DFT results

With r²SCAN+rVV10, we obtain for the band of the rock of CH3 bonded to N (mixed with the rock of CH3 bonded to C; the lower in wavenumber of 2 such; 4 modes per cell) at the reacting site after the step O-H* + O-Hf(NEtMe)3* → (O)2Hf(NEtMe)2* + HNEtMe (earlier: Hf(NEtMe)4 binds at O-H and loses NEtMe as HNEtMe) on amorphous SiO2 with 4.1 OH per nm² (1.5 nm² cell) (remark: not checked against measurements; one small patch, and a learned potential made the glass; the product may have lower forms) an infrared intensity (per cell, field normal to the surface) of 5.0 km/mol.

Calculations on the band of the Si-C stretch of CH3 bonded to Si (mixed with the wag of SiH2 bonded to C and Si; one mode per cell) at the reacting site after the step SiH3CH3(g) → SiH2CH3* + H* (at two bonded surface atoms (bare Si and bare Si)) on otherwise H-covered Si(110) (1.3 nm² cell) with r²SCAN+rVV10 (remark: not checked against measurements; this method's intensities are noisy on Si and Ge, and weak ones by twofold or more; the product may have lower forms) yield an infrared intensity (per cell, field normal to the surface) of 22 km/mol.

With PBEsol, we obtain for the band of the rock of CH3 bonded to N (mixed with the rock of CH3 bonded to C; the lower in wavenumber of 2 such; 5 modes per cell) at the reacting site after the step N-H* + Hf(NEtMe)4 → N-Hf(NEtMe)3* + HNEtMe on β-Si$_3$N$_4$(0001) with 6.0 NH$_2$/nm² and 6.0 NH/nm² (1.5 nm² cell) (remark: not checked against measurements; the product may have lower forms; rough, from few k-points) an infrared intensity (per cell, summed over both in-plane directions) of 24 km/mol.